First-principles data

crystal, space group, functional, remark, result
K₂PdO₃, No. 12, r²SCAN, -, electron band mass 2.38 m0
HfLuB4, Pmmm, r²SCAN, without LO-TO splitting, highest phonon wavenumber at q = 0 (without LO–TO splitting) 808 1/cm
Al₄As₃Bi, No. 38, r²SCAN, without LO-TO splitting, highest phonon wavenumber at q = 0 (without LO–TO splitting) 373 1/cm
LiSi₂P₃, No. 44, HISS, -, lowest ω_opt(Γ) (< 0 if imaginary) 114.6 1/cm